DFT results

GaBa4I2Br (P2/m, monoclinic) by r2SCAN+rVV10 -> intraband plasma frequency 1.76 eV, root mean square (RMS) electron velocity on the Fermi surface 3.59 ×10⁵ m/s, ρ0λ product 61.5 ×10⁻¹⁶ Ω m², minimum plasma frequency 1.66 eV, max. plasma freq. 1.90 eV, ρ0λ along the best axis 55.0 ×10⁻¹⁶ Ω m²
AuAg2Ba (R-3m, rhombohedral) by r2SCAN meta-GGA -> intraband plasma frequency 4.59 eV, root mean square (RMS) electron velocity on the Fermi surface 7.33 ×10⁵ m/s, ρ0λ product 18.2 ×10⁻¹⁶ Ω m², minimum plasma frequency 3.10 eV, max. plasma freq. 5.18 eV, ρ0λ along the best axis 14.7 ×10⁻¹⁶ Ω m²
Ca2Au2Zn (Immm) by r2SCAN meta-GGA -> intraband plasma frequency 5.21 eV, root mean square (RMS) electron velocity on the Fermi surface 7.77 ×10⁵ m/s, ρ0λ product 14.8 ×10⁻¹⁶ Ω m², minimum plasma frequency 4.42 eV, max. plasma freq. 5.60 eV, ρ0λ along the best axis 12.9 ×10⁻¹⁶ Ω m²
Ti3AsTe3 (P63/m, hexagonal) by r2SCAN+rVV10 -> intraband plasma frequency 1.46 eV, root mean square (RMS) electron velocity on the Fermi surface 2.35 ×10⁵ m/s, ρ0λ product 60.4 ×10⁻¹⁶ Ω m², minimum plasma frequency 1.08 eV, max. plasma freq. 2.03 eV, ρ0λ along the best axis 31.9 ×10⁻¹⁶ Ω m²
Pt3Rh3Mo2 (Pm, monoclinic) by r2SCAN meta-GGA -> intraband plasma frequency 3.38 eV, root mean square (RMS) electron velocity on the Fermi surface 2.21 ×10⁵ m/s, ρ0λ product 11.2 ×10⁻¹⁶ Ω m², minimum plasma frequency 3.04 eV, max. plasma freq. 3.60 eV, ρ0λ along the best axis 10.4 ×10⁻¹⁶ Ω m²
CsCl-type ZnSc by r2SCAN meta-GGA -> intraband plasma frequency 4.78 eV, root mean square (RMS) electron velocity on the Fermi surface 4.69 ×10⁵ m/s, ρ0λ product 10.7 ×10⁻¹⁶ Ω m²
ZnIrFeV (F-43m, cubic) by r2SCAN meta-GGA -> intraband plasma frequency 2.09 eV, root mean square (RMS) electron velocity on the Fermi surface 1.59 ×10⁵ m/s, ρ0λ product 21.1 ×10⁻¹⁶ Ω m²
ordered RhSb0.75As0.25 (Pm, monoclinic) by r2SCAN meta-GGA -> intraband plasma frequency 3.08 eV, root mean square (RMS) electron velocity on the Fermi surface 4.06 ×10⁵ m/s, ρ0λ product 23.8 ×10⁻¹⁶ Ω m², minimum plasma frequency 2.83 eV, max. plasma freq. 3.38 eV, ρ0λ along the best axis 21.3 ×10⁻¹⁶ Ω m²
GaPdRhZr (I-4m2, tetragonal) by r2SCAN meta-GGA -> intraband plasma frequency 1.66 eV, root mean square (RMS) electron velocity on the Fermi surface 3.67 ×10⁵ m/s, ρ0λ product 72.4 ×10⁻¹⁶ Ω m², minimum plasma frequency 1.54 eV, max. plasma freq. 1.87 eV, ρ0λ along the best axis 53.6 ×10⁻¹⁶ Ω m²
AgInGa2 (C2/m) by r2SCAN meta-GGA -> intraband plasma frequency 8.06 eV, root mean square (RMS) electron velocity on the Fermi surface 12.4 ×10⁵ m/s, ρ0λ product 9.80 ×10⁻¹⁶ Ω m², minimum plasma frequency 7.26 eV, max. plasma freq. 9.09 eV, ρ0λ along the best axis 8.08 ×10⁻¹⁶ Ω m²
Rh3MgCa2 (P63/mmc, hexagonal) by r2SCAN meta-GGA -> intraband plasma frequency 3.62 eV, root mean square (RMS) electron velocity on the Fermi surface 4.34 ×10⁵ m/s, ρ0λ product 18.3 ×10⁻¹⁶ Ω m², minimum plasma frequency 1.66 eV, max. plasma freq. 4.28 eV, ρ0λ along the best axis 13.5 ×10⁻¹⁶ Ω m²
Al6YCa (Pmm2, orthorhombic) by r2SCAN meta-GGA -> intraband plasma frequency 4.24 eV, root mean square (RMS) electron velocity on the Fermi surface 5.83 ×10⁵ m/s, ρ0λ product 17.2 ×10⁻¹⁶ Ω m², minimum plasma frequency 3.67 eV, max. plasma freq. 4.49 eV, ρ0λ along the best axis 15.1 ×10⁻¹⁶ Ω m²
TiScN2 (P4/mmm, tetragonal) by r2SCAN meta-GGA -> intraband plasma frequency 5.81 eV, root mean square (RMS) electron velocity on the Fermi surface 6.89 ×10⁵ m/s, ρ0λ product 10.3 ×10⁻¹⁶ Ω m², minimum plasma frequency 5.68 eV, max. plasma freq. 6.05 eV, ρ0λ along the best axis 9.81 ×10⁻¹⁶ Ω m²
Cu3Sr2Ge5 (Ibam, orthorhombic) by r2SCAN meta-GGA -> intraband plasma frequency 3.79 eV, root mean square (RMS) electron velocity on the Fermi surface 6.05 ×10⁵ m/s, ρ0λ product 22.9 ×10⁻¹⁶ Ω m², minimum plasma frequency 3.12 eV, max. plasma freq. 4.61 eV, ρ0λ along the best axis 15.8 ×10⁻¹⁶ Ω m²
Zn3Hf2Sc (P4/mmm, tetragonal) by r2SCAN meta-GGA -> intraband plasma frequency 3.18 eV, root mean square (RMS) electron velocity on the Fermi surface 3.32 ×10⁵ m/s, ρ0λ product 18.2 ×10⁻¹⁶ Ω m², minimum plasma frequency 2.75 eV, max. plasma freq. 3.37 eV, ρ0λ along the best axis 16.7 ×10⁻¹⁶ Ω m²
InCu4Y5 (P4/mmm, tetragonal) by r2SCAN meta-GGA -> intraband plasma frequency 4.22 eV, root mean square (RMS) electron velocity on the Fermi surface 4.84 ×10⁵ m/s, ρ0λ product 14.2 ×10⁻¹⁶ Ω m², minimum plasma frequency 3.71 eV, max. plasma freq. 4.46 eV, ρ0λ along the best axis 12.6 ×10⁻¹⁶ Ω m²